Computed values

Experiment gives LaLuO3 (perovskite, Pnma) an optical gap of 5.6 eV.
Q: What does HSE06 give for monoclinic LaLuO3 (lanthanum lutetium oxide) (P2/c, #13) ((2,2) superlattice)?
A: The calculated band gap is 5.32 eV.

Task: estimate the HSE06+D3(BJ) result for a sheet of Ti2PSe2 (bilayer, one layer rotated by 180°, Se directly above P).
Answer: density of states within about 0.2 eV of the Fermi level 0.323 states/eV per atom

Task: estimate the PBEsol result for monoclinic In4HgSeTe2 (P2/m, #10).
Answer: volume 27.1 Å³/atom

Task: estimate the MACE-MPA-0 (machine-learned potential) result for Mn2CoRhZn4 (P4/mmm) (1 + 1 superlattice).
Answer: energy of formation -0.13 eV/atom

Task: estimate the LDA result for rhombohedral SmScAs2 (samarium scandium arsenide) (R-3m, #166).
Answer: net moment 1.31 μB/atom

Q: What does HSE06 give for orthorhombic Ta2Mo3W3 intermetallic (Pmmm, #47) ((1,1) superlattice)?
A: The calculated band gap is 0.00 eV.

Q: What does PBEsol give for monoclinic ZrScCu2Si2 (zirconium scandium copper silicide) (P21/m, #11) ((1,1) superlattice)?
A: The volume is 15.2 Å³/atom.

Task: estimate the r²SCAN result for monoclinic CaMgTaN3 (calcium magnesium tantalum nitride) (C2, #5).
Answer: hole mass (harmonic mean over directions) 0.568 m_e